According to r²SCAN+rVV10, orthorhombic BaLa2MgSe5 (barium lanthanum magnesium selenide) (Pnma, #62) has a ρ of 5.29 g/cm³ and a cohesive energy of the solid of 5.03 eV atom⁻¹.
According to r²SCAN, trigonal Au2Mo2CO2 (P-3m1, #164) has a ρ of 11.50 g/cm³, an energy relative to the most stable decomposition products of 53 meV atom⁻¹, a cohesive energy of the solid of 5.38 eV atom⁻¹ and a total DOS at the Fermi energy of 0.16 per eV per atom.
At the r²SCAN level, monoclinic Al4CaSiN6 (P21, #4) shows a ρ of 3.24 g/cm³, an energy relative to the most stable decomposition products of 88 meV atom⁻¹ and a cohesive energy of the solid of 5.64 eV atom⁻¹.
At the r²SCAN+rVV10 level, tetragonal ScTe (scandium telluride) (P4/nmm, #129) shows a ρ of 5.71 g/cm³, an energy relative to the most stable decomposition products of 59 meV atom⁻¹, a cohesive energy of the solid of 4.66 eV atom⁻¹ and a total DOS at the Fermi energy of 0.61 per eV per atom. Experiment gives ScTe (hexagonal, P63/mmc) a density of 5.65 g/cm³ (298 K).
According to r²SCAN, rhombohedral Sn3Ca2GeP4 (R-3m, #166) has a ρ of 4.34 g/cm³, an energy relative to the most stable decomposition products of 205 meV atom⁻¹, a cohesive energy of the solid of 3.52 eV atom⁻¹ and a total DOS at the Fermi energy of 0.17 per eV per atom.
At the r²SCAN level, orthorhombic Pb2ZrO6 (lead zirconium oxide) (Pbcn, #60) shows a ρ of 8.35 g/cm³, an energy relative to the most stable decomposition products of 24 meV atom⁻¹ and a cohesive energy of the solid of 5.02 eV atom⁻¹.
At the r²SCAN level, tetragonal Ir4Ru4LaSr2CsSi4As4 (P4mm, #99) shows a ρ of 8.52 g/cm³, an energy relative to the most stable decomposition products of 32 meV atom⁻¹, a cohesive energy of the solid of 5.43 eV atom⁻¹ and a total DOS at the Fermi energy of 0.34 per eV per atom.
According to r²SCAN+rVV10, cubic Sc3HfC3 (scandium hafnium carbide) (Pm-3m, #221) has a ρ of 5.85 g/cm³, an energy relative to the most stable decomposition products of 76 meV atom⁻¹, a cohesive energy of the solid of 6.77 eV atom⁻¹ and a total DOS at the Fermi energy of 0.37 per eV per atom.
According to r²SCAN+rVV10, Bi12Se19 (P21/m) has a ρ of 7.25 g/cm³, an energy relative to the most stable decomposition products of 14 meV atom⁻¹, a cohesive energy of the solid of 3.05 eV atom⁻¹ and a total DOS at the Fermi energy of 0.01 per eV per atom.
According to HSEsol, monoclinic Ag11Be2Al11Te24 (silver beryllium aluminum telluride) (C2, #5) has a ρ of 5.43 g/cm³ and an energy relative to the most stable decomposition products of 18 meV atom⁻¹.
According to vdW-DF3-opt2, monoclinic GaO2H2F (P21/c, #14) has a ρ of 3.77 g/cm³ and an energy relative to the most stable decomposition products of 30 meV atom⁻¹.
At the r²SCAN level, cubic Hf3N4 (I-43d) shows a ρ of 13.02 g/cm³, an energy relative to the most stable decomposition products of 87 meV atom⁻¹ and a cohesive energy of the solid of 7.25 eV atom⁻¹. In experiments on it, the density is 13.06 g/cm³ (cubic (c-Hf3N4)).
According to r²SCAN+rVV10, monoclinic GaVP4O14 (P21, #4) has a ρ of 3.33 g/cm³, an energy relative to the most stable decomposition products of 25 meV atom⁻¹ and a cohesive energy of the solid of 5.43 eV atom⁻¹.
According to r²SCAN+rVV10, orthorhombic TiLi3NaTeSe3 (Pnma, #62) has a ρ of 3.39 g/cm³, an energy relative to the most stable decomposition products of 36 meV atom⁻¹ and a cohesive energy of the solid of 3.65 eV atom⁻¹.
At the HSEsol level, triclinic Cd8Ag15Ge8BCSe31 (P1, #1) shows a ρ of 5.84 g/cm³.
At the r²SCAN+rVV10 level, hexagonal BAs (P63mc, #186) shows a ρ of 5.24 g/cm³, an energy relative to the most stable decomposition products of 8 meV atom⁻¹ and a cohesive energy of the solid of 4.80 eV atom⁻¹. As measured, BAs (F-43m) has a density of 5.22 g/cm³.
At the r²SCAN level, rhombohedral LiZr2N3 (lithium zirconium nitride) (R3m, #160) shows a ρ of 5.17 g/cm³, an energy relative to the most stable decomposition products of 55 meV atom⁻¹ and a cohesive energy of the solid of 6.19 eV atom⁻¹.
According to r²SCAN, monoclinic Mg3Cu2GeO6 (C2/m, #12) has a ρ of 4.82 g/cm³ and a cohesive energy of the solid of 4.86 eV atom⁻¹.
According to r²SCAN+D4, hexagonal MoTe2 (molybdenum telluride) (P-62c, #190) has a ρ of 7.16 g/cm³ and an energy relative to the most stable decomposition products of 17 meV atom⁻¹. As measured, MoTe2 (P63/mmc) has a density of 7.7 g/cm³.
According to GGA-PBEsol, orthorhombic SrBaGeO4 (P212121, #19) has a ρ of 5.57 g/cm³.
According to r²SCAN, Rb2CaMgF6 (P4/mbm) has a ρ of 3.77 g/cm³, an energy relative to the most stable decomposition products of 30 meV atom⁻¹ and a cohesive energy of the solid of 4.67 eV atom⁻¹.
At the r²SCAN+rVV10 level, triclinic ordered Ga0.5Al0.5Te (P-1, #2) shows a ρ of 4.71 g/cm³, an energy relative to the most stable decomposition products of -5 meV atom⁻¹ and a cohesive energy of the solid of 3.39 eV atom⁻¹.
At the r²SCAN level, tetragonal intermetallic La6Pt4Sn3 (I4/mcm, #140) shows a ρ of 9.01 g/cm³, an energy relative to the most stable decomposition products of 38 meV atom⁻¹, a cohesive energy of the solid of 5.42 eV atom⁻¹ and a total DOS at the Fermi energy of 0.80 per eV per atom.
According to r²SCAN, tetragonal AgAlTe2 (silver aluminum telluride) (I-42d, #122) has a ρ of 5.27 g/cm³, an energy relative to the most stable decomposition products of -49 meV atom⁻¹ and a cohesive energy of the solid of 3.19 eV atom⁻¹.
At the r²SCAN level, tetragonal intermetallic Fe3Rh (P4/nmm, #129) shows a ρ of 8.97 g/cm³, an energy relative to the most stable decomposition products of 104 meV atom⁻¹, a cohesive energy of the solid of 4.92 eV atom⁻¹ and a total DOS at the Fermi energy of 0.63 per eV per atom.
According to r²SCAN+rVV10, orthorhombic Cs2ThO3 (cesium thorium oxide) (Cmcm, #63) has a ρ of 6.11 g/cm³, an energy relative to the most stable decomposition products of 75 meV atom⁻¹ and a cohesive energy of the solid of 5.43 eV atom⁻¹. In experiments on Cs2ThO3 (cubic), the density is 6.349 g/cm³ (theoretical (X-ray) density).
At the r²SCAN+rVV10 level, monoclinic Sc6GeS3 (P21/m, #11) shows a ρ of 3.71 g/cm³, an energy relative to the most stable decomposition products of 59 meV atom⁻¹, a cohesive energy of the solid of 5.35 eV atom⁻¹ and a total DOS at the Fermi energy of 0.67 per eV per atom.
According to r²SCAN+rVV10, triclinic SiO2 (P-1, #2) has a ρ of 1.97 g/cm³, an energy relative to the most stable decomposition products of 48 meV atom⁻¹ and a cohesive energy of the solid of 6.51 eV atom⁻¹. Experimentally, SiO2 (phase not stated) has a cohesive energy of 6.43 eV per atom (heats of formation). Experimentally, SiO2 (α-tridymite) has a density of 2.27 g/cm³ (298 K).
According to r²SCAN, monoclinic Ta24ScAs16S16 (Pm, #6) has a ρ of 9.64 g/cm³, an energy relative to the most stable decomposition products of 142 meV atom⁻¹, a cohesive energy of the solid of 5.87 eV atom⁻¹ and a total DOS at the Fermi energy of 0.28 per eV per atom.
At the r²SCAN level, tetragonal Sr2CaTi3O9 (strontium calcium titanium oxide) (P4/mmm, #123) shows a ρ of 4.74 g/cm³, an energy relative to the most stable decomposition products of 23 meV atom⁻¹ and a cohesive energy of the solid of 6.44 eV atom⁻¹.
According to r²SCAN, monoclinic intermetallic Ta3Ru8Sn5 (Cm, #8) has a ρ of 12.19 g/cm³, an energy relative to the most stable decomposition products of 14 meV atom⁻¹, a cohesive energy of the solid of 5.94 eV atom⁻¹ and a total DOS at the Fermi energy of 0.25 per eV per atom.
According to r²SCAN+D4, triclinic GaGe11F24 (P1, #1) has a ρ of 3.84 g/cm³ and an energy relative to the most stable decomposition products of 63 meV atom⁻¹.